Computed values

| Formula | Symmetry | Case | Method | Remark | Result |
|---|---|---|---|---|---|
| Zn4Ge4Te3Se | P3m1 | - | MACE-MPA-0 (machine-learned potential) | - | mean atomic volume 23.0 Å3/atom |
| Ag2HgGeS2Te2 | #42 | V_Ge⁰ center, 32-atom cell, μ_i = μ_i(pure element) | hybrid DFT (HSE06) | doubtful: it includes the strain energy of another functional's geometry | formation energy 3.47 eV |
| Co2NiAl3 | P4/mmm | neutral Al vacancy (next to 4 Co and 4 Ni), 24-atom cell, from the pure elements | PET-OMat-S (machine-learned potential) | - | formation energy 2.64 eV |
| Ti2NbCN2 | #107 | (100)-oriented surface, 9.1 Å thin film | PET-OMat-S (machine-learned potential) | - | surface energy γ 2.63 J/m² |
| Bi2Sb2SeTe5 | Imm2 | - | DFT (r2SCAN) | - | mean atomic volume 32.4 Å3/atom |
| InAl4N2P3 | R3m | - | HSE12s+SOC | - | calculated lowest direct bandgap 0.584 eV |
| Mn3Pt2Ni5 | #47 | - | DFT (PBEsol) | - | bulk modulus 180 GPa |
| Ir3Cu4Al3 | #10 | (100)-oriented surface, 16.9 Å thin film | r2SCAN+SOC | - | workfunction 4.62 eV |
| NbV5 | #164 | (10-10)-oriented surface, 11.1 Å thin film | AM05 | - | electronic DOS in a window of about ±0.2 eV centered on the Fermi energy 1.599 states/eV per atom |
| RuB | #109 | (110)-oriented surface, 9.0 Å thin film | rMS-RPBEl | - | calculated band-gap energy 0.00 eV |
| ordered Mg0.5Cd0.25Hg0.25Te | #82 | As_Te center, 1 out of 16 | DFT (PBEsol) | - | calculated largest E_g near the Fermi energy 1.040 eV; calculated electronic gap between occupied and empty levels 0.000 eV |
| In5NP2Sb2 | #160 | - | DFT (r2SCAN) | - | mean atomic volume 27.1 Å3/atom |